First-principles data

[HSE] 4H-SiC, W replacing Si, 4H polytype, charge 0, spin 1, on the quasi-cubic site of Si, about C3v symmetry, nucleus: Si with 4 C at 1.87 to 1.91 Å, 3.03 Å from the atom with the most spin, mean of 3 alike (remark: the isotropic part lacks core polarization): isotropic ²⁹Si hyperfine coupling a = -34.5 MHz, axial ²⁹Si hyperfine coupling b (A∥ = a + 2b) = -1.50 MHz
[DD-PBE0 on HSE06 geometries] β-Si3N4 (P63/m), interstitial C, charge 0, spin 1, about Cs symmetry, nucleus: Si with 3 N at 1.72 to 1.73 Å and 1 C at 1.86 Å, 2.55 Å from the atom with the most spin, mean of 2 alike (remark: the isotropic part lacks core polarization): isotropic ²⁹Si hyperfine coupling a = -79.4 MHz, axial ²⁹Si hyperfine coupling b (A∥ = a + 2b) = -4.89 MHz